InNaS2 [Pna21, no. 33] was studied in SevenNet-l3i5 (machine-learned potential), where its shear modulus (Hill average) equals 10.22 GPa, its Young's modulus (Hill average) equals 27.63 GPa, its Poisson's ratio (Hill average) equals 0.351, its longitudinal speed of sound in a polycrystal equals 3.840 km/s, its transverse speed of sound in a polycrystal equals 1.839 km/s and its elastic Debye temperature equals 203.4 K.
Within vdW-DF, PtRb2H6 [Fm-3m, no. 225] (keeping the Cs2PtH6 lattice) is found to have a shear modulus (Hill average) of 5.63 GPa, a Young's modulus (Hill average) of 13.40 GPa, an elastic constant C11 of 16.39 GPa, an elastic constant C12 of 2.64 GPa and an elastic constant C44 of 4.92 GPa.
Within MACE-MPA-0 (machine-learned potential), Ag5AsS4 [Cmc21, no. 36] is found to have a shear modulus (Hill average) of 9.29 GPa, a Young's modulus (Hill average) of 24.20 GPa, a Poisson's ratio (Hill average) of 0.303, a longitudinal speed of sound in a polycrystal of 2.415 km/s, a transverse speed of sound in a polycrystal of 1.284 km/s and an elastic Debye temperature of 152.7 K.
Mg2SSe [P-4m2] was studied in PBE, where its shear modulus (Hill average) equals 17.88 GPa, its Young's modulus (Hill average) equals 47.97 GPa, its elastic constant C11 equals 80.49 GPa, its elastic constant C12 equals 27.51 GPa and its elastic constant C13 equals 43.71 GPa.
MoCr2O9 [Cmmm, no. 65] was studied in PET-MAD-S 1.6 (machine-learned potential), where its shear modulus (Hill average) equals 108.7 GPa and its Young's modulus (Hill average) equals 269.7 GPa.
Al2Zn2O5 [P63/mmc, no. 194] was studied in SevenNet-0 (machine-learned potential), where its shear modulus (Hill average) equals 54.05 GPa, its Young's modulus (Hill average) equals 146.4 GPa, its elastic constant C11 equals 232.1 GPa, its elastic constant C12 equals 153.5 GPa, its elastic constant C13 equals 105.2 GPa and its elastic constant C33 equals 315.3 GPa.
Al2Ga2Bi2Se9 [Pbam, no. 55] was studied in MACE-MPA-0 (machine-learned potential), where its shear modulus (Hill average) equals 13.93 GPa, its Young's modulus (Hill average) equals 35.36 GPa, its Poisson's ratio (Hill average) equals 0.269, its longitudinal speed of sound in a polycrystal equals 2.933 km/s, its transverse speed of sound in a polycrystal equals 1.649 km/s and its elastic Debye temperature equals 178.7 K.
ordered AlAs0.5P0.5 [P3m1, no. 156] was studied in r2SCAN, where its shear modulus (Hill average) equals 46.81 GPa, its Young's modulus (Hill average) equals 118.2 GPa, its elastic constant C11 equals 152.0 GPa, its elastic constant C12 equals 55.91 GPa and its elastic constant C13 equals 38.98 GPa.